{"formula": "pristine monoclinic HfO2(-111)", "case": "F atom (in F3S; bonded to S, and to Hf of the surface; F-S 1.82 Å, F-surface Hf 2.25 Å) of reacted SF4 (split into F3S (on Hf and O) and F (on Hf)), coverage 0.76 per nm²", "xc": "PBEsol ΔSCF on r²SCAN+rVV10 geometries", "remark": "its lab check passed, but had no case like this; other products may be lower", "binding energy Eb of the fluorine 1s level with respect to the vacuum level of the surface without adsorbates (calibrated to one measured line) [eV]": 691.10}